DFT results

near-interface O vacancy in SiO<sub>2</sub>/GaN(1-100) (1.4 Å into the amorphous SiO2 from interface 2, at a site bonded to 2 Si) was studied in hybrid DFT (HSE06) (remark: one site in one model; a metastable level; this method missed its lab check), where its ε(+2/+1) − E<sub>VBM</sub>, GaN equals 2.02 eV, its thermodynamic transition level (+2/+1), energy below the conduction band edge of GaN equals 1.19 eV, its E(+2/+1) − E<sub>V</sub>, with E<sub>V</sub> of amorphous SiO<sub>2</sub> equals 3.25 eV, its thermodynamic transition level (+2/+1), energy below the conduction band minimum of amorphous SiO<sub>2</sub> equals 4.22 eV, its ε(+1/0) − E<sub>VBM</sub>, GaN equals 1.17 eV and its thermodynamic transition level (+1/0), energy below the conduction band edge of GaN equals 2.04 eV. Within HISS, an H interstitial near where Al<sub>2</sub>O<sub>3</sub> meets the (0001) face of GaN (1.3 Å into the GaN from interface 1, the Ga face, (0001), of GaN against Al2O3, bonded to 1 N at charge +1, bonded to 1 Ga at charge -1) (remark: one site in one model; a metastable level in HSE06; the H stays a proton, with its electrons on the stack's own atoms; its depth differs with its charge; the same calculation in HSE06 missed its lab check) is found to have an ε(0/-1) − E<sub>VBM</sub>, GaN of 2.51 eV. Within DFT (r2SCAN), an N vacancy near the interface of Si3N4 on the polar faces of GaN (4.0 Å into the amorphous Si3N4 from interface 2, the N face, (000-1), of GaN against Si3N4, at a site bonded to 3 Si) (remark: one site in one model; a metastable level in HSE06; not converged with the cell's size; the same calculation in HSE06 missed its lab check) is found to have an ε(+3/+2) − E<sub>VBM</sub>, GaN of 1.74 eV.